Task: estimate the rVV10 result for an atomically thin sheet of silicon monotelluride (space group P$\bar{3}$m1) (1 layer thick).
Answer: electron affinity 3.8 eV

Q: What does rVV10 give for an atomically thin sheet of Sb$_6$SSe$_3$Te$_5$ (space group Cm) (1 layer thick) (remark: doubtful)?
A: The electron affinity is 4.7 eV.

Task: estimate the HSE06 hybrid DFT result for CsCeS$_2$(11$\bar{2}$0) (space group R$\bar{3}$m) (film thickness 4.2 Å).
Answer: electron affinity 1.5 eV

Q: What does DFT-LDA give for Li$_2$SrAsH(100) (space group Cmcm) (film thickness 8.4 Å)?
A: The electron affinity is 2.6 eV.

Q: What does r2SCAN meta-GGA give for half-Heusler ScNiSb(110) (film thickness 10.7 Å)?
A: The electron affinity is 3.8 eV.

Q: What does DFT-LDA give for ScAgTe$_2$(11$\bar{2}$0) (space group R3m) (film thickness 8.4 Å)?
A: The electron affinity is 4.5 eV.

Q: What does DFT (PBEsol) give for InAl$_4$As$_3$Sb$_2$(010) (space group Imm2) (film thickness 4.2 Å)?
A: The electron affinity is 3.8 eV.

Experimentally, AlAs (F-43m) has an electron affinity of 3.5 eV (300 K).
Task: estimate the DFT (PBEsol) result for the (11-20) surface of wurtzite AlAs (space group P63mc) (6.0 Å film).
Answer: electron affinity 4.5 eV

Task: estimate the DFT (PBEsol) result for Cd$_2$HgO$_3$(010) (space group Imm2) (film thickness 21.7 Å).
Answer: electron affinity 5.7 eV

Task: estimate the DFT (PBEsol) result for Cu$_2$InAlS$_2$Se$_2$(100) (space group C2) (film thickness 5.5 Å).
Answer: electron affinity 3.7 eV

In the lab, Ga2O3 (C2/m) shows an electron affinity of 4 eV (approximate).
Task: estimate the HSE06@PBE result for alpha-gallium sesquioxide(0001) (space group R$\bar{3}$c) (film thickness 6.7 Å).
Answer: electron affinity 3.5 eV

Task: estimate the HSE06 hybrid DFT result for ScNbPt$_2$Sn$_2$(100) (space group Pmn2$_1$) (film thickness 8.8 Å).
Answer: electron affinity 4.0 eV